DFT results

Formula & System & Theory & Order of the additional carbon-aluminum bond between the two reacting species from Mayer analysis & net charge of the first reactant fragment from Hirshfeld population analysis [e] \\
\hline
precursor complex in the gas-phase ligand metathesis of Hf(CH$_{3}$)$_{3}$Cl with Al(CH$_{3}$)$_{3}$ giving Hf(CH$_{3}$)$_{4}$ and Al(CH$_{3}$)$_{2}$Cl & spin multiplicity 1 & ωB97X-D3(BJ) & 0.74 & -0.08 \\